Calculated properties

Mn solute at the Σ13 (431)/[-111] symmetrical tilt grain boundary of fcc Cu, solute at the most compressed Cu site of the GB, 1 atom per 0.98 nm² by r²SCAN (remark: this method missed its lab check) -> solute segregation energy, referenced to a substitutional site in bulk Cu (negative values favour segregation) 0.04 eV